{"compound": "wurtzite GaN", "space_group": "#186", "system": "substitutional ruthenium impurity at the gallium site (Ru(Ga)), charge 0, spin 1/2, about Cs symmetry, nucleus: Ga with 4 N at 1.93 to 1.96 Å, 6.39 Å from the atom with the most spin, mean of 2 alike", "method": "DD-PBE0 on HSE06 geometries", "remark": "the isotropic part lacks core polarization", "Fermi contact term for ⁶⁹Ga [MHz]": 12.3, "anisotropic part (A∥ − a_iso)/2 of the ⁶⁹Ga hyperfine interaction [MHz]": 0.54}